pristine Cu(111), surface Cu atom (bonded to 9 Cu, and to O of the adsorbate; 0.2 Å above the adsorbate-free surface's top heavy atom) beside intact adsorbed AlMe2(OiPr), adsorbed at a surface density of 0.67 × 10¹⁴ per cm² / PBEsol ΔSCF on r²SCAN+rVV10 geometries (remark: its lab check passed, but had no case like this) / binding energy of the Cu 2p3/2 photoemission line (zero at the Fermi level, calibrated using one measured line) 932.45 eV / Cu 2p3/2 relative binding energy (substrate line set to zero) -0.36 eV